Si2CGe (No. 115), (100) surface, d_slab = 5.2 Å / DFT-r2SCAN (remark: doubtful) / WF: 4.80 eV
ZnGaAlO4 (No. 74), substitutional Ag impurity at the Zn site, substituted fraction x = 1/4 / BLYP+D3(BJ) (remark: doubtful) / total magnetic moment per cell: 0.000 μ_B / highest spin magnetic moment among all atomic sites: 0.000 μ_B
fluorite-type Al2Cu, (110) surface, d_slab = 16.4 Å / DFT-PBE / density of electronic states g(E) within roughly 0.2 eV on either side of the Fermi level: 0.332 states/eV per atom
TaSbO5 (No. 38), neutral Li interstitial defect, 28-atom simulation cell, with respect to the elemental phases / DFT-PBEsol / formation energy: -2.49 eV
MnP-type molybdenum monoarsenide (No. 62), (100) surface, d_slab = 12.1 Å / DFT-r2SCAN (remark: doubtful: it includes the strain energy of another functional's geometry) / surface energy γ: 2.17 J m⁻²
CdSn2Te3 (No. 164) / SCAN (remark: doubtful) / density of electronic states g(E) within roughly 0.4 eV on either side of the Fermi level: 0.206 states/eV per atom
MoWV2O8 (No. 1) / vdW-DF2 / mean atomic volume: 11.2 Å³/atom
epsilon-indium monoselenide, substitutional Bi impurity at the Se site (site 1 of 2), dopant: Bi, 6.25% / HSEsol (remark: doubtful) / total magnetic moment per cell: 0.500 μ_B / highest spin magnetic moment among all atomic sites: 0.222 μ_B
InBi (F-43m), (110) surface, 14.5 Å film / WC / WF: 3.96 eV
GeBiSbTe4 (No. 160), neutral Te vacancy defect (next to 3 Ge and 3 Sb), cell size N_atoms = 28 / rev-vdW-DF2 / theoretical widest band gap in the vicinity of the Fermi level: 0.278 eV / theoretical gap between the highest occupied and lowest unoccupied levels: 0.149 eV [expt.: undoped GeBiSbTe4 (trigonal, R-3m): band gap 0.2 eV]
Zn2CdSSe2 (No. 1) / Stillinger-Weber (force field) / transverse sound velocity vt of the polycrystalline aggregate: 2.550 km s⁻¹ / ΘD (elastic): 296.4 K
MoPI (No. 186), isolated sheet, 2-layer slab / DFT (LDA) / density of electronic states g(E) within roughly 0.2 eV on either side of the Fermi level: 0.486 states/eV per atom
GeSi2N4 (No. 6), neutral N vacancy defect (site 2 of 8), 28-atom simulation cell, with respect to the elemental phases / PET-OMat-S+D3(BJ) (machine-learned potential) / formation energy: 4.79 eV
Pb3SSeTe (P3m1), (11-20) surface, 10.9 Å film / PW91 (remark: doubtful: it includes the strain energy of another functional's geometry) / surface energy γ: 0.36 J m⁻²
α-cristobalite silica, (100) surface, d_slab = 7.6 Å / Vashishta (force field) / surface energy γ: 0.71 J m⁻² [expt.: SiO2 (phase not stated): mean surface energy 0.287 J/m²]
ZrWTe8 (No. 89) / PET-OMat-S (machine-learned potential) / Hill-averaged shear modulus GH: 16.72 GPa / E_Hill: 41.02 GPa / second-order elastic constant C11: 60.72 GPa / second-order elastic constant C12: 13.28 GPa / second-order elastic constant C13: 3.67 GPa / second-order elastic constant C33: 62.78 GPa
InAl2As3 (P3m1), (11-20) surface, 8.2 Å film / GLLB-SC / theoretical Eg^dir: 2.578 eV
ordered Zr0.25Ti0.75Si2 (No. 38), substitutional Ge impurity at the Si site (next to 2 Si and 4 Ti), dopant: Ge, 6.25% / DFT-r2SCAN / a-axis lattice constant: 7.187 Å / unit-cell edge length b: 3.576 Å / lattice constant c: 13.99 Å / average distance from the dopant site to its 6 nearest neighbors: 2.542 Å / change in average atomic volume: 0.903 %
BaSi6N8O (No. 8), substitutional Al impurity at the Si site (next to 3 N and 1 O), substituted fraction x = 1/12 / DFT-HSE06 (remark: doubtful: the run may have ended in a false, metastable or unconverged electronic or spin state) / theoretical widest band gap in the vicinity of the Fermi level: 5.202 eV / theoretical gap between the highest occupied and lowest unoccupied levels: 0.000 eV / total magnetic moment per cell: 0.500 μ_B / highest spin magnetic moment among all atomic sites: 0.094 μ_B
Zn4Se2TeS (I-42m) / GLLB-SC / conduction-band effective mass: 0.13 mₑ
PbSb2O6-type strontium metaantimonate (No. 162), neutral native O interstitial, 27-atom simulation cell, with respect to the elemental phases / DFT-PBE / formation energy: 1.63 eV
sodium iron arsenide (No. 129), substitutional Co impurity at the Fe site, substituted fraction x = 1/8 / DFT-PBE / density of electronic states g(E) within roughly 0.4 eV on either side of the Fermi level: 0.577 states/eV per atom
ordered Ta0.5Nb0.5Al3 (No. 65), neutral Al vacancy defect (site 1 of 3), 32-atom simulation cell, with respect to the elemental phases / DFT-PBEsol / formation energy: 2.28 eV
Al2GaAs3 (No. 156), (11-20) surface, d_slab = 8.0 Å / PBE0@PBE / E_vac − E_VBM: 6.00 eV
HgZnTe2 (R3m) / PET-OMAD-S (machine-learned potential) / enthalpy of formation: -0.25 eV/atom
ZrMoO5 (No. 6) / DFT-HSE06 / theoretical band gap Eg: 1.86 eV
HfNbS4 (No. 164), substitutional vanadium impurity at the Nb site, substituted fraction x = 1/4 / PBE+D3(BJ) (remark: doubtful) / density of electronic states g(E) within roughly 0.4 eV on either side of the Fermi level: 0.324 states/eV per atom / total magnetic moment per cell: 2.278 μ_B / highest spin magnetic moment among all atomic sites: 1.472 μ_B
zincblende Sn0.5Ge0.5, (110) surface, H-terminated 10.8 Å slab / DFT-HSE06 / conduction band minimum below the vacuum level: 3.57 eV
willemite-II silicon nitride (No. 220), neutral Si vacancy defect, cell size N_atoms = 28 / DFT-PBEsol / average outward displacement of the defect's nearest neighbors: 0.122 Å / largest displacement of a host atom: 0.160 Å
WTiO4 (No. 119), (100) surface, d_slab = 3.9 Å / WC / WF: 3.90 eV
Ag3Au, (111) film, about 7 Å thick, with Cd for the outermost Ag / PBE+D3(BJ) / WF: 4.10 eV
In3P2Sb (No. 44), (100) surface, d_slab = 8.6 Å / DFT-PBEsol (remark: doubtful: a label or description may not fit the structure that was computed) / theoretical band gap Eg: 1.08 eV